Computed values

crystal; symmetry; case; functional; remark; net μ_spin per cell [Bohr magnetons]; highest spin magnetic moment among all atomic sites [Bohr magnetons]
YSc3O6; R3; Sn substituting for Sc (site 1 of 3), 1 in 12; DFT (LDA); doubtful; 0.480; 0.280
trigonal In3GaTeSe3; P3m1, trigonal; As(Te) defect, 1 in 4; DFT (LDA); doubtful; 0.408; 0.054